According to HSE06, ordered Mg₀.₃₇₅Zn₀.₆₂₅O (Pm, #6) (remark: doubtful: it includes the strain energy of another functional's geometry) has an energy of mixing ΔE_mix (reference states: ZnO and MgO, both in space group R3m) of -8.038 meV/atom.